First-principles data

| Formula | Symmetry | Case | Method | Electron work function [eV] |
|---|---|---|---|---|
| YNbN2 (11-20) surface | No. 194 | thickness t = 4.7 Å | DFT (LDA) | 2.6 |